Simulation summary

When CsClF₆ (R3̄m) (+1% uniaxial strain parallel to [112̄0]) is calculated with PBEsol, the total energy per atom referenced to zero strain is 0.059 meV per atom and the axial stress under uniaxial loading (tensile positive) is 0.099 GPa.
When ZrIr2In (Pmmm) is calculated with HSE06, the formation enthalpy is -0.75 eV/atom.
We ran LDA on ZnPbSn₂P₃Sb (P1) ((100)-plane biaxial strain: +1%) and found that its lowest q = 0 optical phonon frequency ν_opt (minus sign if imaginary) is 51.80 cm⁻¹.
When CaCd5As4 (P-3m1) is calculated with r2SCAN, the formation enthalpy is -0.43 eV/atom.
When löllingite (iron diarsenide) is calculated with MACE-MPA-0 (machine-learned potential), the lowest q = 0 optical phonon frequency ν_opt (minus sign if imaginary) is 115.3 cm⁻¹.
When ZnTiTa (P4/nmm) is calculated with PBEsol, the product of resistivity and electron mean free path in the ab plane is 8.825 10⁻¹⁶ Ω m², the product of resistivity and electron mean free path along the c direction is 20.95 10⁻¹⁶ Ω m², the polycrystalline Poisson's ratio ν (Hill average) is 0.327, the polycrystalline longitudinal elastic wave velocity vl is 4.509 km s⁻¹, the transverse elastic wave velocity in the polycrystal is 2.288 km s⁻¹ and the θD from the mean sound velocity is 302.4 K.
When In₇P₆As (R3m) is calculated with optB86b-vdW (remark: doubtful: it includes the strain energy of another functional's geometry), the formation enthalpy is -0.19 eV/atom.
We ran HSE06 on Ru (ruthenium) (+3% uniaxial strain parallel to [112̄0]) and found that its theoretical band gap Eg is 0.00 eV. In experiments on unstrained Ru (hexagonal, P63/mmc), the band gap is 0 eV (a metal, no gap).
We ran PBEsol on AlBN2 (Pmn21) and found that its average volume per atom is 8.0 Å³ per atom.
When MgSnPBi (I2₁2₁2₁) is calculated with HSE06, the theoretical Eg (direct) is 0.453 eV.
We ran mBJ on Ga₂Al₂BP₅ (R3m) and found that its electron effective mass is 0.27 m0.
We ran r2SCAN+D3(BJ) on CuInW₂O₈ (C2/c) and found that its formation enthalpy is -2.01 eV/atom.